r2SCAN predicts that Ta4NiH5 in Imm2, No. 44 has a highest Γ-point phonon frequency without LO–TO splitting of 1554 cm^-1, a wavenumber of the softest optical phonon of 38 cm^-1 and a frequency of H vibrating in phase with its periodic images of 1289 cm^-1.
rev-vdW-DF2 gives Cu2MoTe4 in I-42m, No. 121 a magnetic moment of 0.0 μB per atom.